Q: What does HSE12+SOC give for the (110) IrRhGe₄ surface (I4₁/amd) (6.2-Å-thick slab)?
A: The calculated energy band gap is 0.0 eV.

Q: What does HSE give for the (100) surface of Y2ScGe2 (P4/mbm) (3.6 Å film)?
A: The calculated energy band gap is 0.0 eV.

Q: What does HSE give for the (110) Sc₅Co₄Pd surface (P4/mmm) (8.7-Å-thick slab)?
A: The calculated energy band gap is 0.0 eV.

Q: What does DFT-LDA give for a thin (11-20)-oriented layer of Rb₂YScS₄ (approx. thickness 8 Å, K instead of the outermost Rb)?
A: The calculated energy band gap is 2.1 eV.

Q: What does HSE12s give for Zr₅Ru₄Ni (P4/mmm)?
A: The calculated energy band gap is 0.0 eV.

Task: estimate the GGA-PBEsol result for LaFeSi₂ (R-3m).
Answer: calculated energy band gap 0.0 eV

Task: estimate the HSE result for a thin (11-20)-oriented layer of ZrAuGa (approx. thickness 9 Å, Ag instead of the outermost Au).
Answer: calculated energy band gap 0.0 eV

Task: estimate the HISS+SOC result for the (100) surface of SrLaSi4 (I-4m2) (4.4 Å film).
Answer: calculated energy band gap 0.0 eV

Task: estimate the MVS result for Al3Ga3N2P3As (Cm).
Answer: calculated energy band gap 1.0 eV

Task: estimate the HISS result for the (010) Sc₆ZnSe₅ surface (C2/m) (5.7-Å-thick slab).
Answer: calculated energy band gap 0.0 eV

Q: What does GGA-PBEsol give for the (100) Ti₂Co surface (I4/mcm) (5.8-Å-thick slab)?
A: The calculated energy band gap is 0.0 eV.
In the lab, bulk Ti2Co (Fd-3m) shows a band gap of 0 eV (a metal, no gap).

Q: What does GGA-PBEsol give for the (11-20) surface of In5N2As2Sb (R3m) (8.0 Å film)?
A: The calculated energy band gap is 0.2 eV.

Q: What does HSE give for MgZrO₃ (I4/mcm)?
A: The calculated energy band gap is 3.6 eV.

Q: What does HSE give for the (11-20) CsSrBr₃ surface (R3c) (4.2-Å-thick slab)?
A: The calculated energy band gap is 5.0 eV.

Q: What does HISS give for La₅YAg₄ (P4/mmm)?
A: The calculated energy band gap is 0.0 eV.

Q: What does HSE give for the (100) LaCuAlSi₂ surface (I-4m2) (6.1-Å-thick slab)?
A: The calculated energy band gap is 0.0 eV.

Task: estimate the HSE result for the (001) Sr₂SiF₈ surface (C2/m) (4.4-Å-thick slab).
Answer: calculated energy band gap 8.3 eV

Q: What does revTPSS give for Ti₃SnO₈ (Immm)?
A: The calculated energy band gap is 1.9 eV.

Q: What does HSE give for the (10-10) Ca₂Zn₃Al surface (P6₃/mmc) (9.6-Å-thick slab)?
A: The calculated energy band gap is 0.0 eV.

Q: What does r²SCAN give for the (10-10) Mn₅Rh surface (P-62m) (11.3-Å-thick slab)?
A: The calculated energy band gap is 0.0 eV.

Q: What does HSE give for the (001) Pd₆CuGa₅ surface (P2/m) (12.3-Å-thick slab)?
A: The calculated energy band gap is 0.0 eV.

Q: What does HSEsol give for Hg₂Zn₂SeTe₃ (P3m1)?
A: The calculated energy band gap is 0.2 eV.

Task: estimate the HSE06+D3(BJ) result for a 2D form of W₂Se₃Te (P2/m) (1 ML).
Answer: calculated energy band gap 1.9 eV

Task: estimate the r²SCAN result for the (010) surface of Na2HgF4 (C2/m) (6.8 Å film).
Answer: calculated energy band gap 3.0 eV